Simulation summary

NiCu [No. 141]
functional: r2SCAN
formation energy per atom: 0.1 eV per atom

RbLiOs2O8 [C2/m]
functional: r2SCAN
formation energy per atom: -1.4 eV per atom

GdCoRu [No. 74]
functional: r2SCAN
formation energy per atom: -0.2 eV per atom

UCm3O7 [Cmcm]
functional: r²SCAN+U
formation energy per atom: -3.6 eV per atom

Ca3LaMn4O12 [No. 6]
functional: r²SCAN+U
formation energy per atom: -2.7 eV per atom

CoGa2Br6Cl2 [No. 12]
functional: r²SCAN+U+rVV10
formation energy per atom: -0.9 eV per atom

Na3NbSe4 [No. 215]
functional: r²SCAN+rVV10
formation energy per atom: -1.0 eV per atom

CaEuFeSbO6 [No. 6]
functional: r²SCAN+U
formation energy per atom: -2.5 eV per atom